Simulation summary

K2SO4 (space group P63mc) was studied in DD-r2SCANH, where its computed energy gap equals 9.5 eV.